[r²SCAN] ThCr2Si2-type As2Ni2Sm(105), treated as non-magnetic: γ_surf = 0.87 J/m^2
[r2SCAN+rVV10] monoclinic SbTe5(10-1) (No. 10) (remark: perhaps lowered by a distortion): γ_surf = 0.43 J/m^2
[r²SCAN] orthorhombic As4Sr3(010) (No. 43): γ_surf = 0.55 J/m^2
[r²SCAN] tetragonal Si2Tc2Th(001) (No. 139): γ_surf = 1.53 J/m^2
[GGA-PBEsol] rhombohedral InN2Ti(11-20) (No. 166): γ_surf = 0.49 J/m^2
[r2SCAN+rVV10] orthorhombic Ga4Te3(010) (No. 58): γ_surf = 0.36 J/m^2
[r²SCAN] orthorhombic CoLaNi4(010) (No. 65): γ_surf = 1.86 J/m^2
[r²SCAN] Os2TaAl (Fm-3m), (311) surface: γ_surf = 3.63 J/m^2
[r²SCAN] tetragonal Ru3Si(101) (No. 123): γ_surf = 2.56 J/m^2
[r²SCAN] monoclinic CaTe4Tm2(111) (No. 10): γ_surf = 0.36 J/m^2
[r2SCAN+rVV10] monoclinic GeSe3Si(201) (No. 12): γ_surf = 0.25 J/m^2
[r²SCAN] tetragonal AuF4Na(001) (No. 140): γ_surf = 0.39 J/m^2
[r²SCAN] orthorhombic AuMg2Sr(041) (No. 63): γ_surf = 0.70 J/m^2
[r2SCAN+rVV10] SrBi2Nb2O9 (Cmc21), (111) surface: γ_surf = 1.07 J/m^2
[r²SCAN] monoclinic Ag2HgS2Se2Si(001) (No. 5): γ_surf = 0.29 J/m^2
[r2SCAN+rVV10] orthorhombic NbW5(100) (No. 65): γ_surf = 3.71 J/m^2
[r2SCAN+rVV10] chalcopyrite AgAlS2(102): γ_surf = 0.75 J/m^2
[r²SCAN] pyrochlore iridate Ir2O7Y2(110): γ_surf = 1.81 J/m^2
[r2SCAN+rVV10] trigonal BaCu2S4Sn(0001) (No. 152) (remark: may be polar): γ_surf = 0.85 J/m^2
[r2SCAN+rVV10] BaDyCuTe3 (Cmcm), (001) surface: γ_surf = 0.61 J/m^2
[r²SCAN] trigonal GaInTe(01-12) (No. 156): γ_surf = 0.31 J/m^2
[r²SCAN] rhombohedral AgAl2Pr(01-18) (No. 166): γ_surf = 1.22 J/m^2
[r²SCAN] monoclinic CaNb2O8Th(10-1) (No. 5): γ_surf = 1.28 J/m^2
[r²SCAN] Sr2Mn2CuAs2O2 (I-4m2), (112) surface: γ_surf = 1.18 J/m^2